Simulation summary

- triclinic GeTe2Se2S6O18F6 in #2, gap: HSE06, wavelength: 589, thickness: 500: r2SCAN with independent particles and HSE06's gap linear absorption coefficient at a wavelength of 589 nm 0.00 per μm, theoretical maximum solar cell efficiency for a film 500 nm thick 8.8 %, IPA optical dielectric constant 3.31